DFT results

With r²SCAN+rVV10, we obtain for the band of the Hf-Cl stretch of Cl bonded to Hf (one mode per cell) at the reacting site after the step O-H* + O-HfCl3* → (O)2HfCl2* + HCl (earlier: HfCl4 binds at O-H and loses Cl as HCl) on amorphous HfO₂ surface model (OH coverage = 6.7 nm⁻²) (1.2 nm² per periodic cell) (remark: not checked against measurements; one small patch, and a learned potential made the glass; the product may have lower forms; less sure, as it couples to atoms that were held) an infrared intensity (per cell, field normal to the surface) of 16 km/mol.
With r²SCAN+rVV10, we obtain for the band of the symmetric Hf-N stretch of N bonded to two C and Hf (mixed with the rock of CH3 bonded to N; symmetric N-C stretch of CH3 bonded to N; one mode per cell) at the reacting site after the step Mg-O-H* + Hf(NMe2)4 → Mg-O-Hf(NMe2)3* + HNMe2 (earlier: MgCp2 binds at O-H and loses Cp as CpH, then H2O replaces the grafted group's Cp with OH, releasing CpH) on α-cristobalite SiO₂(101) slab bearing 4.9 single silanols (≡Si-OH) per square nanometer of surface (1.6 nm² per periodic cell) (remark: not checked against measurements; the product may have lower forms) an infrared intensity (per cell, field normal to the surface) of 11 km/mol.
Calculations on the band of the antisymmetric Si-H stretch of SiH2 bonded to C and Ge (one mode per cell) at the reacting site after the step SiH3CH3(g) → SiH2CH3* + H* (at neighbouring atoms of two dimers in one row (bare Ge and bare Ge)) on silicon (001) (clean, 2x1 reconstruction) (2.4 nm² per periodic cell) with r²SCAN+rVV10 (remark: not checked against measurements; the product may have lower forms) yield an infrared intensity (per cell, field normal to the surface) of 3.8 km/mol.
Calculations on the band of the bend of OH bonded to two Al (2 modes per cell) at the reacting site after the step O-H* + O-SiMe2(NMe2)* → (O)2SiMe2* + HNMe2 (earlier: SiMe2(NMe2)2 binds at O-H and loses NMe2 as HNMe2) on hydroxyl-terminated α-Al₂O₃(0001) (15.3 μ-OH/nm²) (1.4 nm² per periodic cell) with PBEsol (remark: not checked against measurements; the product may have lower forms; less sure, as it couples to atoms that were held) yield an infrared intensity (per cell, field normal to the surface) of 0.6 km/mol.
With PBEsol, we obtain for the band of the bend of OH bonded to Sn (one mode per cell) at the reacting site after the step O-SnMe3* + H2O → O-SnMe2(OH)* + CH4 (earlier: SnMe4 binds at O-H and loses Me as CH4) on amorphous InGaZnO₄ surface model (OH coverage = 6.9 nm⁻²) (1.2 nm² per periodic cell) (remark: not checked against measurements; one small patch, and a learned potential made the glass; another conformer than in r2SCAN+rVV10; the product may have lower forms) an infrared intensity (per cell, field normal to the surface) of 2.5 km/mol.
With r²SCAN+rVV10, we obtain for the band of the antisymmetric deformation of CH3 bonded to Ru (2 modes per cell) at the reacting site after the step Pt(MeCp)Me3 → Pt(MeCp)Me2* + Me* on Ru(0001) with 0.25 ML of O in hcp hollows, (2×2) (1.0 nm² per periodic cell) (remark: not checked against measurements; the product may have lower forms) an infrared intensity (per cell, field normal to the surface) of 0.0 km/mol.
Calculations on the band of the Mo-O stretch of O bonded to Mo (one mode per cell) at the reacting site after the step O-H* + MoO2Cl2 → O-MoO2Cl* + HCl on OH-terminated monoclinic ZrO₂(001) (7.5 bridging OH nm⁻²) (1.1 nm² per periodic cell) with rev-vdW-DF2 (remark: not checked against measurements; the product may have lower forms) yield an infrared intensity (per cell, field normal to the surface) of 70 km/mol.
With r²SCAN+rVV10, we obtain for the band of the antisymmetric C-H stretch of CH3 bonded to C (4 modes per cell) at the reacting site after the step ZnEt2 → ZnEt* + Et* on bare (111)-oriented Ir (1.0 nm² per periodic cell) (remark: not checked against measurements; noisy force constants; the product may have lower forms) an infrared intensity (per cell, field normal to the surface) of 30 km/mol.